r2SCAN+D4 gives C$_2$H$_4$S$_2$ [Pna2$_1$, no. 33] (+2.25% shear strain between [010] and [100]) (remark: doubtful: the cell may not be fully relaxed) an energy difference ΔE with respect to the unstrained lattice of 0.031 meV per atom. r2SCAN gives chalcopyrite CuBS$_2$ (+0.8% biaxial strain in the (100) plane) an energy difference ΔE with respect to the unstrained lattice of 0.991 meV per atom and an average in-plane stress (tensile positive) of 1.493 GPa. PBEsol gives BaTi2O5 [Pnma] (+0.8% uniaxial strain along [010]) an energy difference ΔE with respect to the unstrained lattice of 0.441 meV per atom and a uniaxial tensile stress (negative in compression) of 1.330 GPa. r2SCAN gives YZnAl [P6$_3$/mmc, no. 194] (-3.6% biaxial strain in the (0001) plane) an energy difference ΔE with respect to the unstrained lattice of 30.14 meV per atom and an average in-plane stress (tensile positive) of -6.675 GPa. OFR2 predicts that In$_3$Ga$_4$AlAs$_8$ [Pm, no. 6] (+2% biaxial strain in the (010) plane) has an energy difference ΔE with respect to the unstrained lattice of 6.918 meV per atom and an average in-plane stress (tensile positive) of 2.492 GPa. LDA+U gives rock-salt ZnO (+1.5% uniaxial strain along [001]) an energy difference ΔE with respect to the unstrained lattice of 0.957 meV per atom and a uniaxial tensile stress (negative in compression) of 2.554 GPa. PET-MAD-S 1.6 (machine-learned potential) predicts that Zr4TiTaN6 [Amm2] (+1% biaxial strain in the (100) plane) has an energy difference ΔE with respect to the unstrained lattice of 4.210 meV per atom and an average in-plane stress (tensile positive) of 5.649 GPa. MACE-MPA-0 (machine-learned potential) predicts that hexagonal TaB$_2$ (+3% biaxial strain in the (10-10) plane) has an energy difference ΔE with respect to the unstrained lattice of 25.48 meV per atom and an average in-plane stress (tensile positive) of 13.95 GPa. PET-MAD-S 1.6 (machine-learned potential) predicts that BaLa$_2$O$_4$ [Cmcm, no. 63] (+1.5% uniaxial strain along [100], other dimensions held) has an energy difference ΔE with respect to the unstrained lattice of 2.312 meV per atom and a uniaxial tensile stress (negative in compression) of 2.632 GPa. MEAM (force field) predicts that Ti3Co5 [Cmmm] (-0.5% uniaxial strain along [001]) has an energy difference ΔE with respect to the unstrained lattice of 0.073 meV per atom and a uniaxial tensile stress (negative in compression) of -0.327 GPa. PBEsol gives ordered InAs$_{0.875}$Sb$_{0.125}$ [R3, no. 146] (+3% uniaxial strain along [11-20]) an energy difference ΔE with respect to the unstrained lattice of 4.861 meV per atom and a uniaxial tensile stress (negative in compression) of 1.983 GPa. r2SCAN predicts that Rb$_2$Al$_2$PbSn [P4mm, no. 99] (+4.5% shear strain between [110] and [001]) has an energy difference ΔE with respect to the unstrained lattice of 1.894 meV per atom and a τ of 0.397 GPa. PBEsol+D3 predicts that delafossite CuGaO2 [R-3m] (+2.25% shear strain between [1-100] and [0001]) has an energy difference ΔE with respect to the unstrained lattice of 0.401 meV per atom and a τ of 0.510 GPa. MACE-MPA-0 (machine-learned potential) predicts that Ti$_6$Fe$_2$Co$_3$Ir [I4mm, no. 107] (-4.5% biaxial strain in the (110) plane) has an energy difference ΔE with respect to the unstrained lattice of 32.02 meV per atom and an average in-plane stress (tensile positive) of -8.128 GPa. MS0 gives Mg$_2$BeZn$_2$Te$_5$ [I-4m2, no. 119] (-2.4% uniaxial strain along [110], other dimensions held) an energy difference ΔE with respect to the unstrained lattice of 3.521 meV per atom and a uniaxial tensile stress (negative in compression) of -1.673 GPa. PBEsol gives ordered HgS$_{0.6}$Se$_{0.4}$ [Cm, no. 8] (+2.4% uniaxial strain along [010]) an energy difference ΔE with respect to the unstrained lattice of 1.982 meV per atom and a uniaxial tensile stress (negative in compression) of 1.031 GPa. PET-MAD-S 1.6 (machine-learned potential) gives Ba$_2$LaNbO$_6$ [C2/m, no. 12] (+1.5% uniaxial strain along [010]) an energy difference ΔE with respect to the unstrained lattice of 1.511 meV per atom and a uniaxial tensile stress (negative in compression) of 1.990 GPa. MACE-MPA-0 (machine-learned potential) gives A15 V3Pt [Pm-3n] (-1% uniaxial strain along [111]) an energy difference ΔE with respect to the unstrained lattice of 0.944 meV per atom and a uniaxial tensile stress (negative in compression) of -2.173 GPa. LDA gives ordered Cd$_{0.25}$Zn$_{0.75}$O [P-4m2, no. 115] (-1.5% biaxial strain in the (001) plane) an energy difference ΔE with respect to the unstrained lattice of 1.314 meV per atom and an average in-plane stress (tensile positive) of -1.177 GPa. r2SCAN+D3(BJ) gives C$_{12}$H$_{16}$CdN$_2$S$_8$ [C2/m, no. 12] (+1.6% biaxial strain in the (010) plane) an energy difference ΔE with respect to the unstrained lattice of 0.550 meV per atom and an average in-plane stress (tensile positive) of 0.415 GPa. SevenNet-0 (machine-learned potential) predicts that Fe$_2$Co$_2$Al$_3$Si [P4/mmm, no. 123] (+1% uniaxial strain along [001]) has an energy difference ΔE with respect to the unstrained lattice of 0.641 meV per atom and a uniaxial tensile stress (negative in compression) of 1.799 GPa. SevenNet-0 (machine-learned potential) predicts that VGaF$_3$ [Pm-3m, no. 221] (-1% biaxial strain in the (001) plane) has an energy difference ΔE with respect to the unstrained lattice of 1.002 meV per atom and an average in-plane stress (tensile positive) of -1.080 GPa. MACE-MPA-0 (machine-learned potential) gives CaEu2Al6Ge6 [P-31m] (-1.5% biaxial strain in the (0001) plane) an energy difference ΔE with respect to the unstrained lattice of 2.855 meV per atom and an average in-plane stress (tensile positive) of -1.400 GPa. PET-OMat-S (machine-learned potential) predicts that MgCdHg$_4$S$_6$ [Cm, no. 8] (+1.6% uniaxial strain along [100], other dimensions held) has an energy difference ΔE with respect to the unstrained lattice of 1.520 meV per atom and a uniaxial tensile stress (negative in compression) of 1.162 GPa.